perovskite SrZrO3 with 1 Ca substituting for Zr and 1 O vacancy per 8 formula units, lowest-energy config. found, stress = 0, SG P1, pseudocubic a ≤ b ≤ c, single domain, 0 K, const. strain / r2SCAN+rVV10 with PBEsol's Born charges and ε∞ (remark: not checked against measurements; the cell is polar, so this may be a frozen ferroelectric's response) / dielectric constant along a between fields of ±1 MV/cm 37.3 / P(1 MV/cm) − P(0) along a in the stiffer sense 3.16 μC cm⁻² / capacitive energy density at an a-axis electric field of 1 MV/cm with the stiffer polarity 1.56 J/cm³ / a-axis polarisation induced by a field of 1 MV/cm in the more polarisable sense 3.28 μC cm⁻² / ESD at 1 MV/cm along a (softer bias polarity) 1.63 J/cm³
perovskite CaTiO3:Cd (1 Cd_Ca per 8 f.u.), zero stress, Pm, pseudocubic a ≤ b ≤ c, monodomain, 0 K, clamped / r2SCAN+rVV10 with PBEsol's Born charges and ε∞ (remark: this method missed its lab check; the perovskite cell's tilts and polarity may come from its cation order; the cell is polar, so this may be a frozen ferroelectric's response; r2SCAN+rVV10 overestimates undoped CaTiO3's permittivity) / dielectric constant along a between fields of ±1 MV/cm 155 / P_a(1 MV/cm) − P_a(0) 13.60 μC cm⁻² / energy stored per unit volume at 1 MV/cm in the a direction 5.88 J/cm³
perovskite CaTiO3 with 1 K for Ca and 1 Nb for Ti per 8 formula units, single SQS cell clamped at its stress-free shape and volume, P1 space group, pseudocubic setting with a ≤ b ≤ c, one domain, T = 0 K / PBEsol (remark: the same calculation in r2SCAN+rVV10 missed its lab check; the perovskite cell's tilts and polarity may come from its cation order; the cell is polar, so this may be a frozen ferroelectric's response; r2SCAN+rVV10 overestimates undoped CaTiO3's permittivity) / dielectric constant along a between fields of ±1 MV/cm 184 / P(1 MV/cm) − P(0) along a in the stiffer sense 11.88 μC cm⁻² / capacitive energy density at an a-axis electric field of 1 MV/cm with the stiffer polarity 4.91 J/cm³ / a-axis polarisation induced by a field of 1 MV/cm in the more polarisable sense 20.45 μC cm⁻² / ESD at 1 MV/cm along a (softer bias polarity) 7.70 J/cm³
rocksalt CaO with 8 Ca replaced by Sr in a supercell of 16 formula units, single SQS cell clamped at its stress-free shape and volume, P1 space group, pseudocubic setting with a ≤ b ≤ c, one domain, T = 0 K / PBEsol (remark: not checked against measurements) / dielectric constant along a between fields of ±1 MV/cm 23.0 / P(1 MV/cm) − P(0) along a in the stiffer sense 1.94 μC cm⁻² / capacitive energy density at an a-axis electric field of 1 MV/cm with the stiffer polarity 0.97 J/cm³ / a-axis polarisation induced by a field of 1 MV/cm in the more polarisable sense 1.95 μC cm⁻² / ESD at 1 MV/cm along a (softer bias polarity) 0.97 J/cm³
perovskite BaZrO3:Sn (4 Sn_Zr per 8 f.u.), one stress-free quasi-random supercell, space group: P42/mmc, pseudocubic axes: a ≤ b ≤ c, single domain, temperature: 0 K, strain: fixed / r2SCAN+rVV10 with PBEsol's Born charges and ε∞ (remark: not checked against measurements) / ε_r along c between E = −1 and +1 MV/cm 26.8 / change in c-axis polarization from 0 to 1 MV/cm 2.28 μC cm⁻² / c-axis energy storage density (ESD) at 1 MV/cm 1.13 J/cm³
perovskite SrZrO3 supercell of 8 formula units with 1 Sr vacancy and 1 O vacancy, lowest-energy configuration found, zero stress, space group Pm, pseudocubic axes a ≤ b ≤ c, single-domain response at 0 K and constant strain / r2SCAN+rVV10 with PBEsol's Born charges and ε∞ (remark: not checked against measurements) / ε_r along c between E = −1 and +1 MV/cm 30.4 / change in c-axis polarization from 0 to 1 MV/cm 2.60 μC cm⁻² / c-axis energy storage density (ESD) at 1 MV/cm 1.29 J/cm³
8-formula-unit perovskite BaZrO3 cell containing 1 N and 1 F in place of O atoms, lowest-energy configuration found, zero stress, Pmm2, pseudocubic axes a ≤ b ≤ c, single domain at 0 K, clamped strain / r2SCAN+rVV10 with PBEsol's Born charges and ε∞ (remark: not checked against measurements; its symmetry isn't settled) / ε_r along c between E = −1 and +1 MV/cm 48.0 / change in c-axis polarization from 0 to 1 MV/cm 4.16 μC cm⁻² / c-axis energy storage density (ESD) at 1 MV/cm 2.07 J/cm³